Computed values

When lutetium-doped HfO2 in the polar Pca2_1 phase, Lu on 6.25% of cation sites with compensating V_O on 1.56% of O sites ((111) film, equibiaxial strain -2%, one SQS realization, cell contents Hf30Lu2O63) is calculated with r2SCAN meta-GGA (remark: not checked against measurements), the mean static permittivity (at fixed strain) is 20.3, the static permittivity normal to the film (at fixed strain) is 21.4, the mean optical permittivity is 4.66, the static permittivity along the long axis a (at fixed strain) is 18.0, the static permittivity along b (at fixed strain) is 21.5 and the static permittivity along the polar axis c (at fixed strain) is 21.4. When the band of the wag of NH2 bonded to Si (4 modes per cell) on Si(100)-(2×1), with one NH2 and one H on each dimer, and every NH2 on the same side of the row (1.2 nm² cell) is calculated with r2SCAN+rVV10, the harmonic wavenumber (intensity-weighted mean) is 528 cm-1 and the harmonic wavenumber with D in place of H is 428 cm-1. When Fe_Si in 3C-SiC (No. 216) (3C polytype, charge -1, spin 5/2, about Td symmetry, nucleus: C with 4 Si at 1.88 to 1.89 Å, 3.61 Å from the atom with the most spin, mean of 12 alike) is calculated with HSE06 hybrid DFT, the isotropic ¹³C hyperfine coupling a is -0.24 MHz, the axial ¹³C hyperfine coupling b (A∥ = a + 2b) is 0.33 MHz, the net spin on the atom (in its Voronoi cell) is 0.002 electrons and the net p spin on the atom (in its PAW sphere) is 0.001 electrons. When the Ge_Zr-C_O associate in monoclinic ZrO2 (No. 14) (S = 1/2 center of charge +1 and roughly C1 symmetry, on the O site coordinated by 4 Zr at 2.21 Å on average) is calculated with PBEsol on HSE06 geometries (remark: this charge is never the stable one), the net spin on all the C atoms is 0.66 electrons, the net spin on all the Ge atoms is 0.01 electrons, the net spin on all the O atoms is 0.25 electrons and the net spin on all the Zr atoms is 0.07 electrons. When a Ga atom (bonded to 4 O; 3.53 Å from the defect) at an O vacancy holding one H (charge -1; as H on metal; the missing O was bonded to 2 In and 1 Ga; nearest metals Zn at 1.6 Å, Ga at 1.7 Å, In at 2.3 Å, In at 2.5 Å and In at 3.7 Å) in amorphous mixed oxide of indium, gallium and zinc in the atomic proportions 1:2:1 is calculated with LAK on r2SCAN geometries (remark: such values missed their lab check; a learned potential made the glass; metals trap two of the electrons, and in HSE06 such forms are almost never as stable as charge +1), the quadrupole coupling C_Q of ⁷¹Ga is 11.8 MHz. When a Cl atom (bonded to Si, and to Ge of the surface) of intact adsorbed Si2Cl6 on bare (100)-oriented germanium surface with asymmetric dimers in a primitive (2×2) pattern (coverage 0.78 × 10¹⁴ cm⁻²) is calculated with r2SCAN+rVV10 (remark: at best metastable, as a reacted form is lower), the bond length Cl-Si is 2.21 Å, the bond length Cl-Ge (to the surface) is 2.50 Å and the height above the adsorbate-free surface's top heavy atom is 1.7 Å. When the gas-phase insertion YCl3 + SiF2 → Y(SiClF2)Cl2 is calculated with PW6B95-D3(BJ)//ωB97X-D3(BJ) (remark: the same calculation in ωB97M-V missed its lab check on transition metals' reaction enthalpies; the bond is only partly broken in the product), the reaction enthalpy at 298 K is -75.3 kJ/mol. We ran HSE06 hybrid DFT on the Hf_Si-C_Si associate in β-Si3N4 (charge -1, spin 1/2, about Cs symmetry, nucleus: N with 3 Si at 1.73 to 1.75 Å, 3.84 Å from the atom with the most spin, mean of 2 alike) and found that its isotropic ¹⁴N hyperfine coupling a is 6.53 MHz, its axial ¹⁴N hyperfine coupling b (A∥ = a + 2b) is 0.40 MHz, its quadrupole coupling eQVzz/h of ¹⁴N is -2.36 MHz, its field-gradient asymmetry η is 0.17, its net spin on the atom (in its Voronoi cell) is 0.010 electrons and its net s spin on the atom (in its PAW sphere) is 0.002 electrons. We ran PBEsol + a Boltzmann size-effect model on CaAu2 (No. 74) (single-crystalline, specularity parameter p = 0, average over crystal orientations) (remark: not checked against measurements; its bulk resistivity comes from a calculation that missed its lab check) and found that its square-wire resistivity at 295 K (5 nm wide) is 44.2 μΩ cm, its square-wire resistivity at 295 K (10 nm wide) is 27.7 μΩ cm, its square-wire resistivity at 295 K (20 nm wide) is 19.3 μΩ cm and its square-wire resistivity at 295 K (50 nm wide) is 14.3 μΩ cm. When an O atom (bonded to 3 In and 1 Ga; 3.66 Å from the defect) at two interstitial H from a split H2 (charge 0; as one H on metal and a hydroxyl; the metals nearest to either H are Zn at 1.9 Å, In at 1.9 Å, Ga at 2.4 Å, In at 2.5 Å and Zn at 3.2 Å) in a-InGaZnO4 at a low density of 4.75 g/cm³ is calculated with HSE06 on r2SCAN geometries (remark: such values missed their lab check; a learned potential made the glass), the quadrupole coupling C_Q of ¹⁷O is -2.77 MHz. We ran r2SCAN ΔSCF on HSE06 geometries on an O atom (bonded to 3 Al at 1.76 to 1.86 Å; 3.8 Å from the defect's centre; 4.6 Å into the amorphous Al2O3 from the interface) at an O vacancy with added 2 F (charge 0; 2.3 Å into the amorphous Al2O3 from the interface) in a stack of a-Al2O3 on a-InGaZnO4 (remark: atoms' shifts narrowly missed their lab check; one small model of the interface) and found that its core-level O 1s binding-energy shift (relative to the mean line inside the amorphous Al2O3 without the defect) is -0.10 eV. When a Ga atom (bonded to 4 O at 1.82 to 1.84 Å) in amorphous In-Ga-Zn oxide (In:Ga:Zn = 2:1:3) (defect-free, quenched sample 5) is calculated with LAK on r2SCAN geometries (remark: such values missed their lab check; a learned potential made the glass; the sign means little, as η is near 1), the quadrupole coupling C_Q of ⁷¹Ga is 13.0 MHz. When gas-phase ligand exchange between Sn(C2H5)(CH3)3 and Zn(C2H5)2 to form Sn(C2H5)2(CH3)2 and Zn(C2H5)(CH3) is calculated with transition-state theory with Eckart tunneling on ωB97M-V//ωB97X-D3(BJ) (remark: not checked against measurements), the log10 of the reaction probability per collision (100 °C, high-pressure limit) is -25.6, the log10 of the reaction probability per collision (200 °C, high-pressure limit) is -21.7, the log10 of the reaction probability per collision (300 °C, high-pressure limit) is -19.1 and the log10 of the reaction probability per collision (400 °C, high-pressure limit) is -17.2. When Re on Ti's site in rutile TiO2 (P42/mnm) (net spin 0 μB at charge +3 and 1 μB at charge +2) is calculated with HISS (remark: depends on the cell's size; such barriers missed their lab check, and real ones can be far lower), the Marcus capture barrier (electron capture at charge +3) is 0.22 eV. We ran LAK on r2SCAN geometries on an In atom (with a share of the trapped electrons; neighbours O at 2.08, 2.15, 2.37 and 2.37 Å; nearest metal In at 2.86 Å; 4.79 Å from the defect) at interstitial H (charge -1; as a hydroxyl; nearest metals Ga at 2.5 Å, Ga at 2.5 Å, Ga at 2.5 Å, Ga at 2.6 Å and In at 2.8 Å) in amorphous In-Ga oxide (In:Ga = 1:2) (remark: such values missed their lab check, which had only other elements; a learned potential made the glass; metals trap two of the electrons, and in HSE06 such forms are almost never as stable as charge +1; includes a lasting rearrangement of the glass) and found that its quadrupole coupling C_Q of ¹¹⁵In is -357 MHz and its field-gradient asymmetry η is 0.39. When the band of the O-H stretch of hydrogen-bonded OH bonded to Si (the higher in wavenumber of 2 such; one mode per cell) at the reacting site after the step Sn-O-H* + HfCl4 → Sn-O-HfCl3* + HCl (earlier: SnCl4 binds at O-H and loses Cl as HCl, then H2O replaces the grafted group's Cl with OH, releasing HCl (three times)) on α-cristobalite SiO2(101) surface with 4.9 single silanol groups per nm² (1.6 nm² supercell) is calculated with DFT (PBEsol) (remark: the product may have lower forms), the mean length of the stretching bonds is 0.986 Å. We ran HSE06 hybrid DFT on interstitial O near the interface of Al2O3 on Si(001) (5.2 Å into the amorphous Al2O3 from interface 2, the lower (001) face of Si against Al2O3, bonded to 2 Al + 1 O at charge 0, bonded to 3 Al at charge -2) (remark: one site in one model; one charge is only metastable; its depth differs with its charge; this method missed its lab check; includes rebonding) and found that its mass-weighted displacement ΔQ between the charge states (0/-2) is 15.2 amu^½ Å. When the TiF3–F bond-breaking step TiF4* → TiF3* + F* on Al-terminated Al3Ti(110) with 3.6 CH3CH(CH2)CH3 nm⁻² preadsorbed (1.4 nm² surface supercell) is calculated with harmonic transition-state theory on optB88-vdW//rev-vdW-DF2 (remark: the same calculation in rev-vdW-DF2 missed its lab check on clean surfaces' barriers; the saddle has no imaginary mode on a rigid slab; the layer rearranges into a higher form than its reference, and a lower one may exist; may be too fast, as any rise to the separated fragments isn't counted), the log10 of the forward rate constant in s⁻¹ (200 °C) is 4.2, the log10 of the forward rate constant in s⁻¹ (300 °C) is 5.8, the log10 of the forward rate constant in s⁻¹ (400 °C) is 6.8 and the log10 of the reaction probability per collision from the gas (300 °C, if the layer doesn't block it) is 0.0. When an interface-adjacent O vacancy for o-HfO2(100) on a-SiO2 (at a depth of 1.8 Å inside the orthorhombic HfO2, measured from interface 1, with 3 Hf nearest neighbours) is calculated with HSE06 hybrid DFT (remark: one site in one model; a metastable level; this method missed its lab check), the vertical level above valence band of orthorhombic HfO2 (charge +1 to 0) is 5.02 eV, the relaxation energy after the vertical transition (charge +1 to 0) is 1.05 eV, the vertical level above valence band of orthorhombic HfO2 (charge 0 to +1) is 2.90 eV, the relaxation energy after the vertical transition (charge 0 to +1) is 1.07 eV and the mass-weighted displacement ΔQ between the charge states (+1/0) is 3.4 amu^½ Å. We ran r2SCAN meta-GGA on an O atom (bonded to 2 Ga and 1 Zn; 3.91 Å from the defect) at an O vacancy holding one H (charge -1; as H on metal; the missing O was bonded to 3 Ga; nearest metals Ga at 1.5 Å, Ga at 1.7 Å, Ga at 2.1 Å, Zn at 3.6 Å and Ga at 3.6 Å) in amorphous Ga-Zn oxide (Ga:Zn = 2:1) (remark: not checked against measurements; a learned potential made the glass; metals trap two of the electrons; without the cell's charged background, about 0.2 eV higher per unit of positive charge; with the core hole its sign may differ) and found that its initial-state O 1s binding-energy shift (relative to its element's mean in the defect-free film) is -0.23 eV and its initial-state O 1s binding-energy shift (relative to the same atom without the defect) is -0.01 eV. When the aqueous cleavage of the Si-Ge bond of SiH2(GeH3)-GeH3 (a cluster model of SiGe) by F⁻ (1 further explicit water, etchant at 1 mol/L, associative path) is calculated with ωB97M-V/SMD//B3LYP-D4 (remark: this method missed its lab check; with so few waters the separated reactants lie too high, so the etchant seems too reactive), the Gibbs energy of the reactant complex relative to the separated reactants (25 °C) is 27.8 kJ/mol, the Gibbs energy of the first transition state relative to the separated reactants (Si-F forms, 25 °C) is 29.1 kJ/mol, the Gibbs energy of the first intermediate relative to the separated reactants (adduct, 25 °C) is 4.2 kJ/mol, the Gibbs energy of the second intermediate relative to the separated reactants (with the bond broken and a new group on the center, 25 °C) is 22.2 kJ/mol, the Gibbs energy of the third intermediate relative to the separated reactants (with the bond broken and a new group on the center, 25 °C) is 24.7 kJ/mol and the Gibbs energy of the fourth transition state relative to the separated reactants (H transfer, 25 °C) is 39.8 kJ/mol. We ran PBEsol on r2SCAN geometries on interstitial Co in amorphous HfAl2O5 (+3 charge state, Fermi level at the middle of the gap, averaged over supercells using the most stable site in each) (remark: not checked against measurements; a learned potential made the glass) and found that its solution energy (against bulk Co) is 2.80 eV and its solution energy (against a free Co atom) is -3.02 eV. We ran r2SCAN+rVV10 on rescaled r2SCAN geometries on B trapped at a vacancy in Hf (P63/mmc) (B next to 6 Hf, including the vacancy's formation, B taken from B2H6 with release of H2) (remark: not checked against measurements; a site further from the vacancy may bind it more) and found that its solution energy (without zero-point energy) is 2.11 eV and its solution energy (with zero-point energy from r2SCAN) is 1.78 eV. When the reaction Ru(CH3)Cp(CO)2* → Ru(CH2)Cp(CO)2* + H* on Ru(0001) precovered with 7.5 CO per nm² (1.59 nm² surface supercell) is calculated with harmonic transition-state theory on optB88-vdW//rev-vdW-DF2 (remark: the same calculation in rev-vdW-DF2 missed its lab check on clean surfaces' barriers; may be too fast, as any rise to the separated fragments isn't counted), the log10 of the forward rate constant in s⁻¹ (200 °C) is 8.4, the log10 of the forward rate constant in s⁻¹ (300 °C) is 9.1, the log10 of the forward rate constant in s⁻¹ (400 °C) is 9.6 and the log10 of the reaction probability per collision from the gas (300 °C, if the layer doesn't block it) is 0.0. When the etch step *AlF2 + *O + HF(g) + H2O(g) → *AlF2-F + *O-H + H2O(g), where F is shared with Al (HF splitting its H-F bond over AlF2 and O, with H2O as the proton's relay) on amorphous Al2O3 with a surface F coverage of 7.2 nm⁻² (initial bond lengths of the site's one Al: Al–F 1.65 and 1.72 Å, Al–O 1.79 and 1.82 Å, 1.11 nm² surface cell) is calculated with HSE06-D3(BJ)//r2SCAN+rVV10 (remark: not checked against measurements; one patch of a glass that a learned potential made; one site of one small amorphous model; other bonds change too; the surface is metastable, as it has a lower form), the reaction energy (from the separated reactants to the separated products) is -0.59 eV, the reaction energy (from the separated reactants to the separated products, at the best site found) is -1.94 eV and the reaction energy (from the separated reactants to the adsorbed products, before desorption) is -1.52 eV. We ran HSE06 hybrid DFT on a regular As-As bond with added NH near the interface of Al2O3 on As-terminated In0.5Ga0.5As(001) (1.2 Å inside the In0.5Ga0.5As from interface 1, where its top As-terminated (001) surface meets Al2O3) (remark: one site in one model; a lower structure may be missing; includes a wider rearrangement of the stack; not checked against measurements) and found that its binding energy (positive if bound) relative to a free NH radical (charge +1 before and after) is 3.61 eV, its binding energy (positive if bound) relative to a free NH radical (charge 0 before and after) is 3.42 eV, its binding energy (positive if bound) relative to a free NH radical (Fermi level at the VBM of In0.5Ga0.5As) is 3.44 eV, its binding energy (positive if bound) relative to a free NH radical (Fermi level at mid-gap of In0.5Ga0.5As) is 3.42 eV and its binding energy (positive if bound) relative to a free NH radical (Fermi level at the CBM of In0.5Ga0.5As) is 3.42 eV. When the aqueous cleavage of the Si-N bond of Si(NH2)(OH)2-NHSiH3 (a cluster model of silicon nitride) by OH⁻ with N(CH3)4⁺ (3 further explicit waters, etchant at 1 mol/L, its parts already together, associative path) is calculated with r2SCAN-D4/SMD//B3LYP-D4 (remark: this method missed its lab check; probably overstates the barrier, as another protonated group would leave first; ωB97M-V's Si-N barriers are far below those from measured etch rates), the Gibbs energy barrier at 25 °C (largest rise from the reactants or any minimum reached first) is 54.5 kJ/mol and the log10 of the Eyring rate per bond in s⁻¹ (25 °C, 1 mol/L of preassociated etchant) is 3.2. When gaseous AsCl2(NiPr2) (name: dichloro(diisopropylamino)arsine) is calculated with r2SCAN-D4//ωB97X-D3(BJ) (remark: not checked against measurements), the vertical ionization energy is 8.21 eV, the adiabatic electron affinity is 1.40 eV and the anion vertical detachment energy is 3.33 eV. When the reaction OH* + HCOOH → O2CH* + H2O (surface group's replacement) on bixbyite In2O3(111) with a bridging hydroxyl coverage of 3.4 OH/nm² (surface cell area 1.78 nm²) is calculated with r2SCAN+rVV10 (remark: not checked against measurements), the reaction energy (from the separated reactants to the separated products, at the best site found) is -0.97 eV. We ran RPBE on r2SCAN geometries on Li migration by the interstitial mechanism in ZrC (Fm-3m) (remark: not checked against measurements) and found that its migration barrier (in all three dimensions) is 1.36 eV and its solution energy at the highest saddle (against bulk Li) is 4.62 eV. When the reaction NMe2* → MeN=CH2* + H* (ligand's decomposition on a metal; following HNMe2 → NMe2* + H) on unpassivated Ta(110) surface (surface cell area 1.23 nm²) is calculated with rev-vdW-DF2//r2SCAN+rVV10 (remark: not checked against measurements; the starting surface has a lower form), the reaction energy (to the product, at the best site found) is -1.42 eV. When diffusion of interstitial P in ZrSi2 (No. 63) (in its equilibrium configuration P kicks out a host Si atom and occupies its site) is calculated with RPBE on rescaled r2SCAN geometries (remark: not checked against measurements; a lower path may have been missed), the migration barrier for diffusion in three dimensions (without zero-point energy) is 2.44 eV and the migration barrier for diffusion in three dimensions (with zero-point energy from r2SCAN) is 2.44 eV.